Simulation summary

According to r2SCAN+D3(BJ), AgBS2 [C2/c] (-2% biaxial strain in the (001) plane) (remark: doubtful: it relaxed to a cell whose proportions differ from the given one's by over 8%) has a minimum optical phonon frequency ω_min at the Γ point (imaginary modes negative) of 14.71 cm⁻¹. At the DFT (LDA) level, AgInS2 [P-4m2] shows a minimum optical phonon frequency ω_min at the Γ point (imaginary modes negative) of 42.24 cm⁻¹. At the DFT (LDA) level, CaHgCl2 [R-3m] (remark: doubtful: it relaxed to a cell whose proportions differ from the given one's by over 8%) shows a minimum optical phonon frequency ω_min at the Γ point (imaginary modes negative) of 27.62 cm⁻¹. According to DFT (r2SCAN), Ti4Cr [I4/m] has a minimum optical phonon frequency ω_min at the Γ point (imaginary modes negative) of 54.33 cm⁻¹. At the DFT-PBEsol level, CaZrPbO5 [P-1] (+1.2% uniaxial strain along [100]) shows a minimum optical phonon frequency ω_min at the Γ point (imaginary modes negative) of 63.86 cm⁻¹, a one-third of the trace of the high-frequency dielectric tensor of 5.380 and an isotropically averaged refractive index n(λ → ∞) of 2.319. According to PET-MAD-S 1.6 (machine-learned potential), W3VN4 [Pm] has a minimum optical phonon frequency ω_min at the Γ point (imaginary modes negative) of 120.0 cm⁻¹. According to DFT-PBEsol, Li2GeSe3 [Imm2] has a minimum optical phonon frequency ω_min at the Γ point (imaginary modes negative) of 41.48 cm⁻¹. At the DFT (r2SCAN) level, SrCaAl2Si2O8F2 [C2] shows a minimum optical phonon frequency ω_min at the Γ point (imaginary modes negative) of 71.77 cm⁻¹, a one-third of the trace of the high-frequency dielectric tensor of 2.787 and an isotropically averaged refractive index n(λ → ∞) of 1.669. At the DFT-PBEsol level, Lu6N3S2O [C2/m] shows a minimum optical phonon frequency ω_min at the Γ point (imaginary modes negative) of 87.72 cm⁻¹. According to rVV10, N3SO2F [Cc] has a minimum optical phonon frequency ω_min at the Γ point (imaginary modes negative) of 49.44 cm⁻¹. At the SevenNet-0+D3(BJ) (machine-learned potential) level, BeCuGaS3 [Cm] (on the lattice of BeCuGaSe3) shows a minimum optical phonon frequency ω_min at the Γ point (imaginary modes negative) of 85.17 cm⁻¹. According to MEAM (force field), Ti3Co [Immm] (+3% shear strain between [100] and [001]) (remark: doubtful: it relaxed to a cell whose proportions differ from the given one's by over 8%) has a minimum optical phonon frequency ω_min at the Γ point (imaginary modes negative) of 122.1 cm⁻¹.